CsCl-type RhIn (space group Pm-3m, #221), Ta replacing Rh, 1 in 16 by r2SCAN → a-axis length 3.217 angstrom, mean distance between the dopant and its 8 nearest neighbours 2.848 angstrom, volumetric strain based on volume per atom 1.221 %
Sb2SSeTe (space group P1, #1) by r2SCAN+D3(BJ) → a-axis length 4.063 angstrom, b-axis lattice constant 10.34 angstrom, unit cell dimension c 10.68 angstrom
Nb3B4 (space group C2/m, #12) by r2SCAN → a-axis length 4.560 angstrom, b-axis lattice constant 14.10 angstrom, unit cell dimension c 3.145 angstrom
lanthanum orthoniobate (space group I41/a, #88), Hf replacing Nb, 25% Hf by r2SCAN → a-axis length 5.432 angstrom
InGa3PAs3 (space group Amm2), Al substituting for Ga (next to 2 As and 2 P), 1 in 12 by r2SCAN → a-axis length 4.044 angstrom, b-axis lattice constant 8.106 angstrom, unit cell dimension c 11.47 angstrom, mean distance between the dopant and its 4 nearest neighbours 2.465 angstrom, volumetric strain based on volume per atom 0.013 %
Cd5HgSe6 (space group P31m, #157), Zn replacing Cd (site 2 of 2), 1 in 15 by PBEsol → a-axis length 7.438 angstrom, unit cell dimension c 7.019 angstrom, mean distance between the dopant and its 4 nearest neighbours 2.470 angstrom, volumetric strain based on volume per atom -1.257 %
PNO (space group Cc, #9), S replacing O, 1 in 12 by r2SCAN → a-axis length 6.620 angstrom, b-axis lattice constant 6.620 angstrom, unit cell dimension c 4.726 angstrom, mean distance between the dopant and its 2 nearest neighbours 2.052 angstrom, volumetric strain based on volume per atom 2.854 %
Zr2Cu2Zn (space group P4/mbm, #127), In replacing Zn, 1 in 6 by r2SCAN → a-axis length 6.925 angstrom, unit cell dimension c 3.563 angstrom, mean distance between the dopant and its 4 nearest neighbours 2.764 angstrom, volumetric strain based on volume per atom 1.081 %